DFT results

formula, method, remark, result
"CuGaSe2, doped with 10^18.8 cm⁻³ Li, grown at 950 °C with anion share 1 and copper share 0.75", HSE (33% exact exchange) defect energies with mass action, a lower limit, log10 of the solubility per cm³ 21.50
"lithium-doped CuInSe₂ with a dopant concentration of 10^18 cm⁻³, grown at 600 °C with anion and copper shares of 1 and 0.7 respectively", VASP (PBEsol), a lower limit, log10 of the solubility per cm³ 21.50
Zn-doped GaSe (10^17.5 cm⁻³) grown at 900 °C with an anion share of 0.55, VASP (PBEsol with hybrid band edges), -, log10 of the solubility per cm³ 18.77; supersaturation -0.535 eV
"ZnSe:Na (44% ZnS, [Na] = 10^17 cm⁻³, growth temperature 1000 °C, anion share 0.95)", VASP (PBEsol with hybrid band edges), -, log10 of the solubility per cm³ 17.95; supersaturation -0.258 eV